Computed values

Task: estimate the r2SCAN molecular dynamics result for the recoil ejection of HfBr2 from the surface of amorphous HfO2 (6.7 OH per nm²) after substitution of Br for OH at 6.7 per nm² (11.31 eV recoil of HfBr2 as a whole along the outward surface normal, with 2 Hf-O and 1 Hf-Br bonds to the surface and Hf 2.07 Å below the highest atom, 1.19 nm² cell, 0 K, single trajectory) (remark: may be off, as the trajectory didn't conserve energy well; a learned potential made the glass).
Answer: potential energy change ΔV at 191.23 fs along the trajectory 6.37 eV, potential energy change ΔV at 227.13 fs along the trajectory 6.53 eV, potential energy change ΔV at 262.97 fs along the trajectory 7.00 eV, potential energy change ΔV at 307.73 fs along the trajectory 7.33 eV and potential energy change ΔV at 363.93 fs along the trajectory 7.38 eV

Task: estimate the r2SCAN molecular dynamics result for one impact of a neutral 25 eV Kr atom on Mo(110) surface with θ_O = 0.5 ML in threefold hollow sites and (2×1) order (incidence along the normal, b = 1.77 Å to O at height 1.1 Å above the top and b = 1.78 Å to O at height 1.1 Å above the top, aimed 0.1 Å from the highest Mo atom, slab at 0 K, depths referenced to the host's highest atom, positive below, negative above) (remark: one trajectory, not a mean).
Answer: potential energy change ΔV at 1.3 fs along the trajectory -0.04 eV, potential energy change ΔV at 9.8 fs along the trajectory 0.02 eV, potential energy change ΔV at 18.4 fs along the trajectory 0.66 eV, potential energy change ΔV at 27.3 fs along the trajectory 3.07 eV, potential energy change ΔV at 37.4 fs along the trajectory 12.38 eV and potential energy change ΔV at 40 fs along the trajectory 14.78 eV